Simulation summary

YBiV2O8 in I-4m2, at 600 K by r2SCAN meta-GGA -> lattice thermal conductivity within one 100 nm grain (a) 1.5 W/(m K), lattice thermal conductivity within one 100 nm grain (b) 1.5 W/(m K), lattice thermal conductivity within one 100 nm grain (c) 2.1 W/(m K)
CaIrB2O6 in R-3, evaluated at temperature T = 600 K by r2SCAN meta-GGA -> lattice thermal conductivity within one 100 nm grain (a) 5.5 W/(m K), lattice thermal conductivity within one 100 nm grain (b) 5.5 W/(m K), lattice thermal conductivity within one 100 nm grain (c) 2.1 W/(m K)
ZrPbSr2O6 in P21/c, evaluated at temperature T = 300 K by r2SCAN meta-GGA -> lattice thermal conductivity within one 100 nm grain (a) 2.8 W/(m K), lattice thermal conductivity within one 100 nm grain (b) 2.6 W/(m K), lattice thermal conductivity within one 100 nm grain (c) 2.8 W/(m K)
AuNa5O4 in C2/m, evaluated at temperature T = 600 K by r2SCAN meta-GGA -> lattice thermal conductivity within one 100 nm grain (a) 2.9 W/(m K), lattice thermal conductivity within one 100 nm grain (b) 2.4 W/(m K), lattice thermal conductivity within one 100 nm grain (c) 3.0 W/(m K)
NaBaBi in P-62m, at 300 K by r2SCAN+rVV10 -> lattice thermal conductivity within one 100 nm grain (a) 1.3 W/(m K), lattice thermal conductivity within one 100 nm grain (b) 1.3 W/(m K), lattice thermal conductivity within one 100 nm grain (c) 1.8 W/(m K)
InFe2BiO6 in R3, evaluated at temperature T = 600 K by r2SCAN+U -> lattice thermal conductivity within one 100 nm grain (a) 2.0 W/(m K), lattice thermal conductivity within one 100 nm grain (b) 2.0 W/(m K), lattice thermal conductivity within one 100 nm grain (c) 1.7 W/(m K)
MgCaBaAsP in Cmc21, evaluated at temperature T = 600 K by r2SCAN+rVV10 -> lattice thermal conductivity within one 100 nm grain (a) 1.5 W/(m K), lattice thermal conductivity within one 100 nm grain (b) 0.79 W/(m K), lattice thermal conductivity within one 100 nm grain (c) 1.1 W/(m K)
AlGaMgTeSe3 in P1, evaluated at temperature T = 300 K by r2SCAN+rVV10 -> lattice thermal conductivity within one 100 nm grain (a) 3.0 W/(m K), lattice thermal conductivity within one 100 nm grain (b) 3.2 W/(m K), lattice thermal conductivity within one 100 nm grain (c) 4.0 W/(m K)
ordered ZnTe0.2Se0.8 in I-4m2, evaluated at temperature T = 300 K by r2SCAN meta-GGA -> lattice thermal conductivity within one 100 nm grain (a) 6.4 W/(m K), lattice thermal conductivity within one 100 nm grain (b) 6.4 W/(m K), lattice thermal conductivity within one 100 nm grain (c) 3.6 W/(m K)
IrSr3O6 in R-3, evaluated at temperature T = 600 K by r2SCAN meta-GGA -> lattice thermal conductivity within one 100 nm grain (a) 2.2 W/(m K), lattice thermal conductivity within one 100 nm grain (b) 2.2 W/(m K), lattice thermal conductivity within one 100 nm grain (c) 1.9 W/(m K)
CuCe3GeS7 in P63, evaluated at temperature T = 600 K by r2SCAN meta-GGA -> lattice thermal conductivity within one 100 nm grain (a) 0.86 W/(m K), lattice thermal conductivity within one 100 nm grain (b) 0.86 W/(m K), lattice thermal conductivity within one 100 nm grain (c) 1.1 W/(m K)
Li3AlMo2O14As2 in P-1, evaluated at temperature T = 300 K by r2SCAN meta-GGA -> lattice thermal conductivity within one 100 nm grain (a) 1.9 W/(m K), lattice thermal conductivity within one 100 nm grain (b) 2.0 W/(m K), lattice thermal conductivity within one 100 nm grain (c) 1.5 W/(m K)
RhCoCa3O6 in P-1, evaluated at temperature T = 300 K by r2SCAN+U -> lattice thermal conductivity within one 100 nm grain (a) 1.9 W/(m K), lattice thermal conductivity within one 100 nm grain (b) 1.7 W/(m K), lattice thermal conductivity within one 100 nm grain (c) 1.6 W/(m K)
Ca6S5 in C2/m, evaluated at temperature T = 300 K by r2SCAN+rVV10 -> lattice thermal conductivity within one 100 nm grain (a) 7.4 W/(m K), lattice thermal conductivity within one 100 nm grain (b) 6.7 W/(m K), lattice thermal conductivity within one 100 nm grain (c) 7.5 W/(m K)
Ba4SnSb4 in P42/nmc, at 300 K by r2SCAN+rVV10 -> lattice thermal conductivity within one 100 nm grain (a) 0.88 W/(m K), lattice thermal conductivity within one 100 nm grain (b) 0.88 W/(m K), lattice thermal conductivity within one 100 nm grain (c) 0.74 W/(m K)
Zn4MnS5 in P3m1, at 300 K by r2SCAN meta-GGA -> lattice thermal conductivity within one 100 nm grain (a) 8.1 W/(m K), lattice thermal conductivity within one 100 nm grain (b) 8.1 W/(m K), lattice thermal conductivity within one 100 nm grain (c) 4.8 W/(m K)
In2ScBiO6 in R3, evaluated at temperature T = 600 K by r2SCAN meta-GGA -> lattice thermal conductivity within one 100 nm grain (a) 1.9 W/(m K), lattice thermal conductivity within one 100 nm grain (b) 1.9 W/(m K), lattice thermal conductivity within one 100 nm grain (c) 1.8 W/(m K)
MgTi2O2(PO4)2 in P21/c, at 300 K by r2SCAN meta-GGA -> lattice thermal conductivity within one 100 nm grain (a) 4.3 W/(m K), lattice thermal conductivity within one 100 nm grain (b) 4.0 W/(m K), lattice thermal conductivity within one 100 nm grain (c) 4.1 W/(m K)
GeIrS in P21/c, evaluated at temperature T = 300 K by r2SCAN meta-GGA -> lattice thermal conductivity within one 100 nm grain (a) 8.1 W/(m K), lattice thermal conductivity within one 100 nm grain (b) 11 W/(m K), lattice thermal conductivity within one 100 nm grain (c) 9.8 W/(m K)
Ag2BaO4 in I41/a, evaluated at temperature T = 600 K by r2SCAN meta-GGA -> lattice thermal conductivity within one 100 nm grain (a) 3.3 W/(m K), lattice thermal conductivity within one 100 nm grain (b) 3.3 W/(m K), lattice thermal conductivity within one 100 nm grain (c) 3.6 W/(m K)
VYS3 in Pnma, evaluated at temperature T = 300 K by r2SCAN meta-GGA -> lattice thermal conductivity within one 100 nm grain (a) 2.5 W/(m K), lattice thermal conductivity within one 100 nm grain (b) 2.1 W/(m K), lattice thermal conductivity within one 100 nm grain (c) 1.8 W/(m K)
RbMnAs in P4/nmm, at 300 K by r2SCAN+rVV10 -> lattice thermal conductivity within one 100 nm grain (a) 4.0 W/(m K), lattice thermal conductivity within one 100 nm grain (b) 4.0 W/(m K), lattice thermal conductivity within one 100 nm grain (c) 1.0 W/(m K)
Ca5P8 in C2/m, at 300 K by r2SCAN meta-GGA -> lattice thermal conductivity within one 100 nm grain (a) 3.2 W/(m K), lattice thermal conductivity within one 100 nm grain (b) 3.1 W/(m K), lattice thermal conductivity within one 100 nm grain (c) 4.0 W/(m K)
MgSb2S4 in C2/m, at 300 K by r2SCAN+rVV10 -> lattice thermal conductivity within one 100 nm grain (a) 1.4 W/(m K), lattice thermal conductivity within one 100 nm grain (b) 4.8 W/(m K), lattice thermal conductivity within one 100 nm grain (c) 0.97 W/(m K)